1. rutile TiO2 codoped with 2 Ga_Ti and 1 Mo_Ti per 16 f.u., lowest-energy arrangement found, fully relaxed cell, space group Fmm2, axes of the ideal rutile cell with a ≤ b: DFT (LDA) (remark: not checked against measurements; functionals disagree on whether it's polar; the cell is polar, so this may be a frozen ferroelectric's response; undoped rutile TiO2 comes out much too soft; includes local shifts around the defects) polarization P from ionic displacements and formal charges 2.8 μC/cm²
2. FE PbZr0.5Ti0.5O3 (tetragonal, P4mm, (001) orientation) between the Ni-terminated faces of two NiAl(001) electrodes shorted together, 16 cation planes thick, ending in (Zr,Ti)O2 below and PbO above, ordered alloy, CsCl-type NiAl strained to fit the film, abrupt single-domain model: r2SCAN+rVV10 (remark: not checked against measurements) lower principal misfit strain in the electrode fitted to the film (+ tensile, − compressive) -1.3 %, max. principal electrode strain for lattice matching to the film (tensile > 0) -1.3 %
3. acid hydrolysis of the Si–O bond in the SiO2 cluster model SiF3-OSi(OH)3 by aqueous H3O⁺, 1 M etchant, 6 more waters treated explicitly, associative channel: ωB97M-V/C-PCM//B3LYP-D4 (remark: this method missed its lab check; probably too high, as the hydronium must stay beside the bond) Gibbs energy change ΔG for forming the prereaction complex from the separated reactants at 25 °C 26.8 kJ mol⁻¹, ΔG(INT1, adduct) at 25 °C relative to separated reactants 41.6 kJ mol⁻¹, TS2 free energy referenced to the free reactants (H-transfer step, T = 25 °C) 59.6 kJ mol⁻¹, ΔG(IM2) relative to isolated reactants (adduct, T = 25 °C) 58.4 kJ mol⁻¹, ΔG(separated reactants → Si-O cleavage TS3) at 25 °C 52.9 kJ mol⁻¹, G_rel of the product complex (25 °C, reference: infinitely separated reactants) 56.6 kJ mol⁻¹
4. wurtzite AlN, Y–Zr complex (Y_{Al}–Zr_{Al}), charge -1, spin 1, about Cs symmetry, nucleus: N with 2 Al at 1.80 Å, 1 Zr at 2.10 Å and 1 Y at 2.25 Å, 2.1 Å from the atom with the most spin: DFT-HSE06 (remark: sensitive to the k-mesh) a_iso(¹⁴N) -1.98 MHz, nitrogen-14 anisotropic hyperfine parameter (A∥ − a)/2 -0.72 MHz, e²Qq/h (¹⁴N) 0.73 MHz, EFG asymmetry (Vxx − Vyy)/Vzz 0.72, net unpaired spin inside the atomic Voronoi polyhedron 0.094 electrons, s-orbital spin population in the atom's PAW sphere -0.001 electrons
5. Al2O3 (space group R-3c), decohesion at a (01-12) layer of interstitial hydrogen atoms, α-Al2O3-type structure, 4.1 H atoms/nm² = 1 per 2D primitive cell, no net charge, split between atomic layers 1.35 Å apart to give two O-terminated faces: PBEsol on rescaled r2SCAN geometries (remark: not checked against measurements; may depend on the slab's thickness) relaxed ΔW_sep per H atom (bulk-to-surface E_seg, negative if embrittling) -1.96 eV, relative shift of the relaxed separation work from the pure-crystal value -34.7 %, relaxed cleavage energy (sum over both faces) 2.40 J/m²
6. amorphous In-Zn oxide (In:Zn = 5:1), In atom (neighbours O at 2.13, 2.15, 2.16, 2.18, 2.25 and 2.26 Å; nearest metal In at 3.20 Å; 2.8 Å from the defect) at interstitial H (charge +1; as a hydroxyl; nearest metals In at 2.6 Å, In at 2.7 Å, In at 2.8 Å, In at 2.9 Å and In at 3.0 Å): LAK on r2SCAN geometries (remark: such values missed their lab check, which had only other elements; a learned potential made the glass) ¹¹⁵In NQCC (C_Q) -70 MHz, electric-field-gradient (EFG) asymmetry η 0.77
7. hydroxylated anatase TiO2(001), with 4.7 terminal OH per nm², O atom (in CH3O; bonded to C, and to Ti of the surface; accepting an H bond from O) of the adsorbed product of the step OH* + MeOH → OMe* + H2O, coverage 0.78 per nm²: r2SCAN ΔSCF on r2SCAN+rVV10 geometries (remark: not checked against measurements; the real surface's full reconstruction is left out; the product may have lower forms) O 1s core-level shift (CLS) with respect to O bonded to H and C in gas-phase MeOH -2.13 eV, initial-state part of the O 1s shift (relative to O bonded to H and C in gaseous MeOH) 1.12 eV, final-state (screening) part of the O 1s shift (relative to O bonded to H and C in gaseous MeOH) -3.25 eV
8. CH3CH2I* → C2H5* + I* on Ru(0001) at a C2H5 precoverage of 4.9 nm⁻², 1.02 nm² surface supercell: RPBE//rev-vdW-DF2 (remark: the layer has a lower arrangement that the search missed; the program warned about an electronic state; the search may have missed a lower arrangement of the layer; any barrier to entering the layer is left out) Ea,app (from the gas-phase reactant) 1.13 eV